Calculated properties

cubic La₂O₃ (No. 206), Pdᵢ, each chemical potential set to the energy per atom of the pure element by HSE06 (remark: a lower state may be missing; a hybrid suits this metal reservoir poorly; not checked against measurements) => E_form (EF at midgap) 1.99 eV, most stable charge state with the Fermi level at midgap 0.00 e, formation energy E_f of the defect with charge +4 for a Fermi level at the top of the valence band -4.17 eV, formation energy E_f of the defect with charge +2 for a Fermi level at the top of the valence band -2.19 eV, formation energy E_f of the defect with charge +1 for a Fermi level at the top of the valence band -0.11 eV, formation energy E_f of the defect with charge 0 for a Fermi level at the top of the valence band 1.99 eV
product complex of the gas-phase protolysis Nb((CH3)3CN)(N(CH3)2)3 + N2H4 → Nb((CH3)3CN)(N(CH3)2)2(NH2NH) + HN(CH3)2, multiplicity = 1 by PW6B95-D3(BJ)//ωB97X-D3(BJ) (remark: not checked against measurements) => enthalpy change from the free reactants at 298 K -61.8 kJ mol⁻¹
first transition state in the aqueous cleavage of the Ge-O bond of Ge(OH)3-OSiH3 (a cluster model of SiGe's oxide) by H3PO4, no further explicit waters, etchant at 1 mol/L, associative path; at this point: Ge-O forms and H transfer by ωB97M-V/SMD//B3LYP-D4 => Wiberg bond order between the central Ge and the leaving O 0.51, intrinsic atomic orbital partial charge on the central germanium atom 1.75 e, IAO partial charge of the leaving oxygen atom -0.85 e, forming-bond Ge–O Wiberg index 0.43
the first intermediate in the aqueous oxidation of the Ge-Si bond of GeH2(OH)-SiH3 (a cluster model of SiGe) by H2O2 with HCl, 3 further explicit waters, etchant at 1 mol/L, its parts already together, multistep oxidation; at this point: with the bond whole by B3LYP-D4/C-PCM => Ge–Si distance to the leaving group 2.682 Å
adsorbed SiH₂I₂ on the Si-terminated (111) surface of C54-phase TiSi₂ at a preadsorbed Si coverage of 8.8 atoms nm⁻², supercell area of 1.36 nm² by r²SCAN+rVV10//rev-vdW-DF2 (remark: the same calculation in rev-vdW-DF2 missed its lab check on clean surfaces) => adsorption energy, with more negative values meaning stronger binding -0.54 eV
bare α-Al2O3(1-102), ordered monolayer of the thiol C10H5F17S (R-SH → RS* + H*, R = 1H,1H,2H,2H-perfluorodecyl, H* on a surface anion), 2.74 molecules per nm², 2 per cell by rev-vdW-DF2 (remark: not checked against measurements) => SAM formation energy per molecule vs the unfunctionalized surface and gas-phase precursor (negative if exothermic) -2.15 eV, monolayer formation energy per unit area from the uncoated surface and the gas (negative if favourable) -5.9 eV/nm²
bare, unpassivated (101̄0) AlN, C atom (in C2H5; bonded to 3 H and C) of reacted AlEt3 (split into C4H10Al (on Al and N) and C2H5 (on Al)), adsorbed at an areal density of 1.08/nm² by r²SCAN ΔSCF on r²SCAN+rVV10 geometries (remark: its lab check passed, but had no case like this; other products may be lower) => BE(C 1s) relative to E_vac of the surface prior to adsorption (single-line experimental calibration) 289.65 eV
diamond(100)-(2×1), with one H on each dimer atom, surface C atom (bonded to 3 C, and to O of the adsorbate; level with the adsorbate-free surface's top heavy atom) beside reacted atomic O (turned into OH (with H from the slab, on C)), coverage 0.99 per nm² by r²SCAN ΔSCF on r²SCAN+rVV10 geometries (remark: other products may be lower) => BE(C 1s) relative to E_vac of the surface prior to adsorption (single-line experimental calibration) 289.88 eV, binding energy offset of the carbon 1s photoemission peak from the substrate's own peak 1.58 eV, C 1s initial-state shift vs. the substrate line 1.41 eV, core-hole screening contribution to the C 1s BE shift relative to the substrate signal 0.17 eV
alpha-quartz SiO₂, S_O–C_Si pair, charge +1, spin 1/2, about C1 symmetry, nucleus: S with 1 Si at 2.09 Å, part of the defect and with the most spin by HSE06 (remark: the isotropic part lacks core polarization) => isotropic hyperfine parameter a for ³³S 7.92 MHz, b(³³S) [A∥ = a + 2b] 83.4 MHz
zinc blende SiGe (No. 216), Hᵢ–C_Si pair, ordered alloy, total magnetic moment 0 μB for q = +1 and 1 μB for q = 0 by HSE06 (remark: the same atoms are lower as another defect; such values missed their lab check) => PL band width W(0 K) for electron capture by the +1 state 0.08 eV
In-Ga-O in the amorphous phase (In:Ga at. ratio 1:2), O atom (bonded to 3 In and 1 Ga at 1.93 to 2.33 Å), undefected host, quenched structure no. 8 by r2SCAN (remark: such values missed their lab check; a learned potential made the glass) => ¹⁷O quadrupole coupling constant (C_Q) 2.39 MHz, quadrupolar asymmetry parameter ηQ 0.49
beta-Si₃N₄ (0001) (clean surface), Cl atom (in Cl4Si2; bonded to Si, and to Si of the surface; Cl-Si 2.41 Å, Cl-surface Si 2.15 Å; one of 2 alike) of reacted Si2Cl6 (split into Cl4Si2 (on N and Si) and 2 × Cl (on Si)), adsorbed at an areal density of 0.67/nm² by r²SCAN ΔSCF on r²SCAN+rVV10 geometries (remark: not checked against measurements; the surface is metastable, as it has a lower form; other products may be lower) => chemical shift ΔEb of the chlorine 2p3/2 binding energy relative to chlorine bonded to silicon in Si₂Cl₆ vapour -0.89 eV, Cl 2p3/2 binding-energy shift excluding final-state relaxation, relative to Cl bound to Si in gaseous Si₂Cl₆ 0.61 eV, screening contribution to the Cl 2p3/2 binding energy shift with respect to Cl bound to Si in gaseous Si₂Cl₆ -1.50 eV
Hf at the fcc Cu Σ13 (320)[001] symmetric tilt boundary, one solute per 0.69 nm² of boundary area by RPBE (remark: the same calculation in r2SCAN missed its lab check) => E_seg at the most favorable segregation site, relative to a substitutional site in bulk Cu (negative if bound) -0.94 eV
bare bixbyite In2O3(111), surface In atom (bonded to 5 O, and to O of the adsorbate; 0.9 Å below the adsorbate-free surface's top heavy atom) beside intact adsorbed EtOH, coverage 0.56 per nm² by r²SCAN+rVV10 => length of the shortest indium–oxygen bond 2.15 Å, largest bonded In–O distance 2.19 Å, d(In–O_ads) 2.36 Å
cubic Y₂O₃, Cu_Y, charge -1, spin 1/2, on the Y site with 6 O at a mean 2.28 Å, about C1 symmetry, nucleus: Y with 6 O at 2.24 to 2.32 Å, 3.29 Å from the atom with the most spin by PBEsol on HSE06 geometries (remark: hardly checked against measurements for such a metal; the isotropic part lacks core polarization) => isotropic part of the ⁸⁹Y hyperfine tensor 1.62 MHz, axial component b of the ⁸⁹Y hyperfine tensor (where A∥ = a + 2b) -0.23 MHz
cubic W (No. 229), random substitution of tungsten by hafnium, 3.0 defects per 100 lattice sites by PBEsol => N(EF) 0.42 states/(eV atom)
baddeleyite-type HfO₂, Si_Hf–Nb_Hf pair, total magnetic moment 1 μB for q = 0 and 2 μB for q = -1, metastable configuration at q = 0 by r²SCAN + one-dimensional multiphonon theory with HSE06 coupling (remark: from an extrapolated curve; such values missed their lab check badly, and real capture can be far faster) => electron-capture cross section of the 0 charge state at 300 K, direct multiphonon process 1.8e-15 cm²
MoP (P-6m2), WC-type structure, in tension along [0001], other stresses relaxed by r2SCAN (remark: past the first instability in r2SCAN) => lateral strain in the [21̄1̄0] direction at 17.5% elongation -5.9 %, lateral strain in the [21̄1̄0] direction at 20% elongation -6.8 %, lateral strain in the [21̄1̄0] direction at 22.5% elongation -7.7 %, lateral strain in the [21̄1̄0] direction at 25% elongation -8.5 %, lateral strain in the [21̄1̄0] direction at 27.5% elongation -9.2 %, lateral strain in the [21̄1̄0] direction at 30% elongation -9.9 %
the reaction Ru(PhEt)(chd)* + O* → Ru(PhEt)* + cyclo[CH(O)CH2CH2CHCHCH]* on Ru(10-11), PhEt: ethylbenzene, chd: 1,3-cyclohexadiene by rev-vdW-DF2 (remark: this method missed its lab check; an adsorbed state has a lower form, perhaps behind a barrier; a lower path, on which other bonds change too, may exist; the path's real top is probably higher; only an estimate, as no saddle converged) => E_act vs. separately adsorbed reactants 4.68 eV
gaseous Hf(iPr)(NMe2)3, name: tris(dimethylamido)(isopropyl)hafnium by ωB97X-D3(BJ) => zero-point energy EZP 9.203 eV
corner-site Si(OH)-Si bond of a Si10 cluster model of H-terminated Si(111), oxidized in water by a H₂O₂ + NH₃ mixture, 3 additional explicit waters, 1 M preassociated etchant, alternative (not the lowest) path, multistep oxidation by PBE0-D3(BJ)/SMD//B3LYP-D4 (remark: this method missed its lab check) => ΔG‡ at 25 °C (maximum rise in G from the reactants or any prior minimum) 58.1 kJ mol⁻¹
hexagonal MoSi₂ (No. 180), C40 structure, (0001)[011̄0] shear, all other stress components relaxed by r2SCAN (remark: not checked against measurements; treated as a metal, though r2SCAN gives it a small gap) => critical engineering shear strain at the stress peak 22.3 %
bare Mo(110) surface, band of the symmetric N-C stretch of CH3 bonded to N (one mode per cell) at the reacting site after the step SiMe3(NMe2) → SiMe3* + NMe2*, 1.1 nm² surface cell by r²SCAN+rVV10 (remark: such values missed their lab check in r2SCAN+rVV10; the product may have lower forms) => harmonic normal-mode frequency 918 cm-1, harmonic band position after H → D exchange 793 cm-1
a shorted capacitor of polar (Pca21) Hf0.5Zr0.5O2 (001) on Ti-ended TiN(111) and under Pd(111), 8 cation planes thick, ordered alloy, rock-salt TiN and fcc Pd strained to fit the film, abrupt single-domain model, polarization counted from cubic fluorite, polarized toward the top interface by TASK on r²SCAN+rVV10 geometries (remark: not checked against measurements; the top electrode is strained by up to 5.4%) => normal component of the electric field within the film (negative if directed against the polarisation) 13.7 MV/cm
free-standing (101) slab of polar orthorhombic (Pca21) Hf₀.₅Zr₀.₅O₂ with 6 cation layers, spontaneous polarization along c, Hf and Zr on alternating atomic planes, 1 × 2 lateral cell, positive face gains and negative face loses 1 O²⁻ per 74 Å² by PBEsol on r²SCAN+rVV10 geometries (remark: not checked against measurements) => vacuum level difference between the polar faces (positive minus negative) 0.32 eV
Si(100)-(2×1), with one H on each dimer atom, band of the C-C stretch of CH bonded to two C and Ru (mixed with the bend of CH bonded to two C and Ru; the higher in wavenumber of 2 such; 2 modes per cell) at the reacting site after the step Si-H* + RuCp2 → Si-Ru(C5H5)* + CpH, 1.2 nm² cell by PBEsol (remark: not checked against measurements; the product may have lower forms; rough, from few k-points) => IR intensity per cell summed over both in-plane directions 63 km/mol
hexagonal WC (No. 187), Ar bound to the C vacancy, Ar adjacent to 6 W and 8 C by r2SCAN (remark: rough, from a coarse k-mesh) => defect relaxation volume 8.9 Å^3
reaction 2 Ni(CH2CHCH2)Cp(g) + 7 [Al(CH3)2Cl]2(g) + 17/2 H2(g) → Ni2Al3(s) + 2 Al(CH2CHCH2)(CH3)2(g) + 2 AlCp(g) + 7 Al(CH3)Cl2(g) + 17 CH4(g) by RPBE//rev-vdW-DF2 (remark: this method missed its lab check, putting depositions too far uphill) => electronic energy of reaction -6.64 eV, ΔG at 200 °C with each gas at 1 bar -12.45 eV, ΔG at 300 °C with each gas at 1 bar -13.83 eV, ΔG at 400 °C with each gas at 1 bar -15.14 eV
the reaction TiCl4* + H* → TiCl3* + HCl* on Si/Ti-terminated Ti5Si3(0001) by harmonic transition-state theory on rev-vdW-DF2 (remark: this method missed its lab check on barriers; the program warned about an electronic state; a much lower path may exist; the path's real top is probably higher; only an estimate, as no saddle converged) => base-10 logarithm of the per-site forward rate constant in s⁻¹ at 200 °C and unit coverages -12.8, base-10 logarithm of the per-site forward rate constant in s⁻¹ at 300 °C and unit coverages -8.1, base-10 logarithm of the per-site forward rate constant in s⁻¹ at 400 °C and unit coverages -4.8, log10(k_rev/s⁻¹) at 300 °C, per site at unit coverages 2.7
wz-ZnO with Ge and compensating vacancies on 2.08% and 2.08% of the cation lattice sites, respectively, zero stress, single Zn₄₆GeO₄₈ SQS, lowest-energy unconstrained switching path found, 48 f.u. reversed by PBEsol (remark: not checked against measurements) => ferroelectric switching barrier 52.1 meV per formula unit
Ga-Zn-O in the amorphous phase (Ga:Zn at. ratio 1:1), Ga atom (bonded to 4 O; 3.10 Å from the defect) at interstitial H (charge +1; as a hydroxyl; nearest metals Zn at 2.4 Å, Zn at 2.5 Å, Zn at 2.5 Å, Ga at 3.0 Å and Zn at 3.0 Å) by r2SCAN (remark: such values missed their lab check; a learned potential made the glass) => ⁷¹Ga C_Q 13.0 MHz, quadrupolar asymmetry parameter ηQ 0.79
conversion of HCl + Mo(O)₂(OH)(NHMo(O)₂(OH)) to Mo(O)₂(OH)(NH₂) + Mo(O)₂Cl(OH) in water, solutes in molecular (undissociated) form, 1 M in pure water, implicit solvation only by ωB97M-V/C-PCM//B3LYP-D4 (remark: checked against only a few measurements) => G(products) − G(reactants) at 25 °C -77.8 kJ mol⁻¹